With HSE06 ΔSCF on r2SCAN+rVV10 geometries, we obtain for a Si atom (in a molecule with no bond to the surface; bonded to 2 O and 2 C) of intact adsorbed SiMe2(OMe)2 on α-cristobalite SiO$_2$(101) surface with 4.9 single silanol groups per nm² (adsorbed at an areal density of 0.61/nm²) (remark: not checked against measurements) a core-level Si 2p3/2 binding-energy shift (relative to Si bonded to 2 O and 2 C in gaseous SiMe2(OMe)2) of 0.57 eV.